Computed values

## O_Pt in the outermost atomic layer of Pt(111), optimized geometry has O off its nominal site
RPBE on rescaled rev-vdW-DF2 geometries results
remark: the same calculation in rev-vdW-DF2 missed its lab check on pure metals; metastable, as the impurity lies lower away from the site
substitution energy of O for Pt (O referenced to gas-phase H2O minus H2, Pt to solid Pt): 2.21 eV
impurity segregation energy, E(this site) − E(same site type 4.6 Å deep): -1.39 eV

## Ca-substituted perovskite SrTiO3 (4 Ca on Sr sites per 8 formula units), one quasi-random cell, (001) film at +3% biaxial strain, space group Pm
LDA results
remark: not checked against measurements; the perovskite cell's tilts and polarity may come from its cation order; for one orientation of the dopants
strain-induced energy change ΔE from the zero-stress state: 65.6 meV per formula unit

## Heusler Cu2ZrIn, structure optimized with r2SCAN
HSE06 + Boltzmann transport with a constant mean free path results
remark: the same calculation in r2SCAN missed its lab check
ordinary low-field Hall coefficient RH at 295 K (negative for electrons): -2.03 ×10⁻¹⁰ m³/C

## O vacancy binding two H atoms in amorphous In-Ga-Zn-O (In:Ga:Zn = 1:2:1), site average
HSE06 results
remark: a learned potential made the glass; not checked against measurements; the RPA puts such levels lower in energy
(2+/0) thermodynamic transition level below the conduction band edge: -0.53 eV
+2/0 defect level depth below the conduction band edge (positive = below EC), after any hop to a lower-energy site in each charge state: -0.41 eV

## amorphous In-Ga-Zn-O (In:Ga:Zn = 1:1:2), O atom (bonded to 4 Zn at 1.93 to 2.08 Å), pristine, quenched model 5
r2SCAN with semicore states results
remark: such values missed their lab check; a learned potential made the glass
nuclear quadrupole coupling constant C_Q of ¹⁷O: 1.69 MHz

## interstitial H near the interfaces of the HfO2/SiO2/Si(110) structure, 2.7 Å into the amorphous SiO2 from interface 3, the second interface of SiO2 with HfO2, bonded to 1 O at charge +1, bonded to 1 Hf at charge -1
HSE06 results
remark: one site in one model; its depth differs with its charge; this method missed its lab check
thermodynamic transition level ε(+1/-1) relative to the Si valence band maximum: 1.07 eV
Ec − E(+1/-1), Si: 0.06 eV
defect level (+1/-1) above EV of a-HfO2: 3.65 eV
EC − Et (+1/-1, a-HfO2): 1.90 eV
defect level (+1/-1) above EV of a-SiO2: 4.48 eV
EC − Et (+1/-1, a-SiO2): 2.99 eV

## cleavage of chlorine from surface-bound Al(CH3O)Cl2, with Al(CH3O)Cl and Cl both staying adsorbed, on Al3Ta(110) terminated by aluminum
rev-vdW-DF2 results
r(Al···Cl) of the scissile bond in the transition structure: 4.23 angstrom
magnitude of the TS imaginary frequency with the slab atoms held fixed: 61 cm^-1
total net Bader charge of the adsorbed species in the TS geometry: -1.18 e
ΔE_ZPE‡ for the forward reaction: -0.01 eV

## methylated amorphous SiO2 (a model of SiOCH), with 2.8 Si-CH3 and 1.4 OH per nm², reaction OH* + ethanedithiol → C2H5S2* + H2O (ethanedithiol = 1,2-ethanedithiol), 1.45 nm² cell, gas at 10 Pa
transition-state theory on rev-vdW-DF2//r2SCAN+rVV10 results
remark: this method missed its lab check on sticking probabilities; a lower path may exist; one patch of a glass that a learned potential made; the slab may have a lower form; with estimated vibrations
Arrhenius parameter Ea for the rate constant from the adsorbed state at 250 °C: 1.64 eV
common logarithm of the forward reaction rate coefficient (per second, from the adsorbed state) at 250 °C: -4.0
common logarithm of the rate coefficient for the reverse process (per second) at 250 °C: 4.5
log10 of the reaction probability per impingement at T = 250 °C: -14.0

## elementary step SiI3N(CH3)2* + * → N(CH3)2* + SiI3* on Si-terminated NbSi2(10-12)
r2SCAN+rVV10//rev-vdW-DF2 results
remark: the same calculation in rev-vdW-DF2 missed its lab check; only an estimate, as no saddle converged; further bonds break past the saddle
forward barrier Ea,fwd, referenced to the adsorbed reactant: 0.30 eV
transition-state energy relative to the gas-phase reactant: -0.73 eV

## SiCl4/TiSi2(021) adsorption system (C49 phase, Si outermost layer, axes ordered a < c < b)
rev-vdW-DF2 results
intramolecular Cl–Si bond length of the adsorbed species: 2.04 angstrom

## amorphous indium-gallium oxide (1:1 In:Ga), O atom (of a hydroxyl; neighbours In at 2.18 Å (which has 6 O), In at 2.22 Å (6 O), In at 2.38 Å (7 O); H at 0.980 Å; 0.98 Å from the defect) at interstitial H (charge +1; as a hydroxyl; nearest metals In at 2.6 Å, In at 2.7 Å, In at 2.7 Å, In at 3.0 Å and Ga at 3.0 Å)
LAK on r2SCAN geometries results
remark: such values missed their lab check; a learned potential made the glass; includes a lasting rearrangement of the glass
nuclear quadrupole coupling constant C_Q of ¹⁷O: -5.72 MHz
quadrupolar asymmetry: 0.21

## F on O's site in a stack of orthorhombic Hf0.5Zr0.5O2 between W(001) electrodes with 6.0 more O per nm², 1.9 Å from the outermost atomic plane of the electrode at interface 2, coordinated by 1 Hf and 2 W, 7.5×10¹³ cm⁻²
HSE06 results
remark: one site in one model
defect-induced gain in Bader electrons of the electrode: 0.50
net atomic charge of F from Bader analysis: -0.83 e

## reconstructed hydroxylated (0001) surface of hexagonal La2O3 with 2.5 of its OH groups per nm² replaced by bromine, reaction OH(surface) + HBr(g) → Br(surface) + H2O(g), surface unit cell of 1.20 nm²
RPBE//r2SCAN+rVV10 results
remark: not checked against measurements; a rebuilt layer, which a real surface needn't reach
mean ΔE_rxn from zero up to this coverage: -0.95 eV
mean ΔE_rxn from 0.8 nm⁻² up to this coverage: -0.85 eV

## (100)-oriented freestanding β-Ga2O3 (C2/m) film 6 cation layers thick, indexed on a 12.2 × 3.0 × 5.8 Å cell, 2×1 cell, with 1 × (O added as a peroxide) on each face per 35 Å² cell
r2SCAN+rVV10 results
remark: not checked against measurements
⟨dM–O⟩ for surface μ_3-O: 1.91 angstrom
average Bader charge on surface O atoms bonded to 3 cations: -1.27 e
mean bond length of peroxide O bound to 1 cation (at the surface): 1.90 Å
mean Bader charge of peroxide O bound to 1 cation (at the surface): -0.64 e
mean bond length of peroxide O bound to 2 cations (at the surface): 1.95 Å
mean Bader charge of peroxide O bound to 2 cations (at the surface): -0.73 e

## O-atom loss on electron ionization of gaseous IrO2Cl (products: IrOCl⁺ + O + 2 e⁻)
CCSD(T)//ωB97X-D3(BJ) results
remark: not checked against measurements; some of this molecule's thresholds have a large triples correction
0 K thermochemical limit for the reaction: 14.99 eV

## NO2 adsorbed on the hydroxylated α-Al2O3 (0001) surface (15.3 bridging OH nm⁻²), not dissociated, surface concentration 0.73E14 cm-2
rev-vdW-DF2//r2SCAN+rVV10 results
remark: not checked against measurements
E_ads (negative for stable adsorption): -0.34 eV

## Si–N bond cleavage in Si(NHSiH3)2F-NHSiH3 (a silicon nitride cluster model) by HF2⁻ with NH4⁺ in aqueous solution, 3 additional explicit water molecules, 1 M preassociated etchant, associative pathway
r2SCAN-D4/SMD//B3LYP-D4 results
remark: this method missed its lab check; the change with temperature is unreliable; ωB97M-V's Si-N barriers are far below those from measured etch rates
log₁₀(k_TST/s⁻¹) per bond (80 °C, [preassociated etchant] = 1 M): 5.2

## polar o-Hf0.5Zr0.5O2 with 18.8% of the cations replaced by Sn, mechanically free, single SQS configuration Hf13Zr13Sn6O64, uniform polarization flip, spacer layers turn polar and polar layers turn into spacers
PBEsol results
remark: not checked against measurements
energy barrier to polarisation reversal, ΔEb: 34.0 meV per formula unit
reaction energy of polarization switching, E_final − E_initial, without dopant rearrangement: -2.7 meV per formula unit
½ΔP on switching, c-axis component: 45.9 μC/cm2

## aminated monoclinic HfO2(001), with 3.8 bridging NH2 and 3.8 bridging OH per nm², recoil ejection of NH2 from the surface, single 5.858 eV recoil event, entire NH2 fragment knocked perpendicularly away from the surface, initially held by 2 N–Hf bonds with its N atom 0.82 Å lower than the highest atom, lateral cell area 1.06 nm², 0 K
r2SCAN molecular dynamics results
maximum attractive force on the departing NH2: 3.23 eV/Å
upward displacement of the NH2 at maximum restoring force: 0.780 angstrom
polar ejection angle θ of NH2 at the moment of escape: 30 °
translational kinetic energy of NH2 parallel to the surface at the moment of escape: 0.15 eV
kinetic part of the NH2 rovibrational energy at escape: 0.04 eV
kinetic energy Ek of the slab as the NH2 comes free of the surface: 0.25 eV

## a 4-atom Sn cluster on W(110), lowest form found, unreacted with the surface
PBEsol results
remark: the same calculation in r2SCAN+rVV10 missed its lab check; the program warned about an electronic state
per-atom atomisation energy of the adsorbed cluster into gas-phase atoms, leaving the clean slab: 4.90 eV

## amorphous TiO2 with 4.1 OH per nm², reaction O-H* + Ru(EtCp)(dmpd) → O-Ru(dmpd)* + EtCpH (Ru(EtCp)(dmpd) = (2,4-dimethylpentadienyl)(ethylcyclopentadienyl)ruthenium), 1.46 nm² cell, gas at 10 Pa
transition-state theory on optB88-vdW//r2SCAN+rVV10 results
remark: r2SCAN+rVV10 missed its lab check on sticking probabilities; one patch of a glass that a learned potential made; the product can fall back, so it assumes a further step that takes 1 s; with estimated vibrations
log10 of the net rate per site in s⁻¹ at 150 °C, for this reaction in the absence of competing ones: -9.8
log10 of the net rate per site in s⁻¹ at 250 °C, for this reaction in the absence of competing ones: -8.0
log10 of the net rate per site in s⁻¹ at 350 °C, for this reaction in the absence of competing ones: -6.1
log10 of the net rate per site in s⁻¹ at 450 °C, for this reaction in the absence of competing ones: -5.3

## the gas-phase ion-pair formation e⁻ + YH → Y⁺ + H⁻ + e⁻
ωB97M-V//ωB97X-D3(BJ) results
remark: not checked against measurements; a ground state's spin is unsure; spin-contaminated
0 K thermochemical limit for the reaction: 8.20 eV

## the aqueous cleavage of the Sn-N bond of Sn(OH)3-NHSn(OH)3 (a cluster model of the oxidised surface of a nitride of Sn) by HF2⁻, 3 further explicit waters, etchant at 1 mol/L, a path on which the metal first binds the new group
PBE0-D3(BJ)/SMD//B3LYP-D4 results
remark: this method missed its lab check; the change with temperature is unreliable; the metal has fewer neighbors than in many solids, so may react far more easily than its film; the metal may hold too few waters; ωB97M-V's barriers on metals are below measured ones; forms with a further bridge, which can be much lower, were left out
log10(k_Eyring/s⁻¹) per bond at 80 °C with 1 mol/L etchant: 4.4

## amorphous InGaZnO4 cooled from the melt at 270 K/ps, Ga atom (bonded to 4 O; 3.61 Å from the defect) at interstitial H (charge -1; as H on metal; nearest metals Ga at 1.7 Å, In at 2.3 Å, Ga at 2.5 Å, Ga at 2.6 Å and Zn at 3.1 Å)
r²SCAN results
remark: such values missed their lab check; a learned potential made the glass; usually not the lowest form at this charge
⁷¹Ga NMR quadrupolar coupling parameter C_Q: 10.4 MHz
quadrupolar asymmetry: 0.39

## clean (010) face of orthorhombic NiSi (Pnma, shortest axis b), O atom (bonded to 2 Si of the surface) of reacted NO (split into N (on Ni and Si) and O (on Si)), adsorbate coverage of 0.89 per nm²
RPBE ΔSCF on r2SCAN+rVV10 geometries results
remark: its lab check passed, but had no case like this; the thin slab distorts; the surface is metastable, as it has a lower form; other products may be lower
Fermi-referenced O 1s XPS binding energy calibrated to a single measured peak: 530.40 eV

## gas-phase dissociation GaCl3(NHMe2) → GaCl3 + HNMe2
ωB97M-V//ωB97X-D3(BJ) results
remark: not checked against measurements
bond dissociation energy D_0: 1.61 eV

## bare CoSi2(111) slab whose topmost trilayer is Si–Co–Si, surface Co atom (bonded to 7 Si, and to Co of the adsorbate; 0.7 Å below the adsorbate-free surface's top heavy atom) beside reacted Co(CO)3(NO) (split into C2CoNO3 (on Co and Si) and CO (on Co)), adsorbate coverage of 0.91 per nm²
RPBE ΔSCF on r2SCAN+rVV10 geometries results
remark: its lab check passed, but had no case like this; its calibration, in a metal, may not carry over; other products may be lower
Fermi-referenced Co 2p3/2 XPS binding energy calibrated to a single measured peak: 778.38 eV

## gaseous SiMe2(OEt)2, name: diethoxydimethylsilane
binary-encounter-Bethe (BEB) theory on Hartree-Fock orbitals with an ωB97M-V threshold results
remark: not checked against measurements
total electron impact ionisation cross-section at 10 eV: 0.0109 Å²
total electron impact ionisation cross-section at 12 eV: 0.271 Å²
total electron impact ionisation cross-section at 15 eV: 1.56 Å²
total electron impact ionisation cross-section at 20 eV: 6.14 Å²
total electron impact ionisation cross-section at 30 eV: 13.4 Å²
total electron impact ionisation cross-section at 50 eV: 20.0 Å²

## aqueous conversion of [Fe(NH3)3(OH)(H2O)]⁺ (trigonal bipyramidal, quintet) to [Fe(NH3)3(OH)]⁺ (tetrahedral, quintet), water in the balanced reaction taken as liquid
r2SCAN-D4/SMD//B3LYP-D4 with no outer waters results
remark: not checked against measurements
standard Gibbs energy change (ΔG°, 25 °C): 1.6 kJ mol⁻¹

## 4H-carborundum, F replacing C, 4H polytype, C(h) site, q = +3, no phonon-carrier scattering, defect concentration 1×10²⁰ cm⁻³, directionally averaged
r2SCAN + T-matrix and Boltzmann transport results
remark: this method missed its lab check on dopants that give free carriers; the defect's scattering is probably a little low; rough, as a distortion around the defect is nearly unstable
lattice thermal conductivity (LTC) at T = 200 K: 282 W/m-K
lattice thermal conductivity (LTC) at T = 400 K: 135 W/m-K
lattice thermal conductivity (LTC) at T = 600 K: 93.3 W/m-K

## calcium monosilicide (Cmcm, #63), Ca self-interstitial
PBEsol + transition-state theory with r2SCAN vibrations results
remark: the same calculation in r2SCAN missed its lab check on diffusion in compounds
log10(D_defect,a / cm² s⁻¹) at 300 °C: -8.7

## amorphous Ta50N32O18 with one Ta atom replaced by Ag, site average
r²SCAN results
remark: not checked against measurements; a learned potential made the glass; some hops differ from the host atom's; only 2 sites gave a value; sites were chosen for an easy hop of the host's atom
vacancy-assisted diffusion activation energy measured from the Ta self-diffusion value (difference of migration barriers, less the binding to the vacancy): -0.80 eV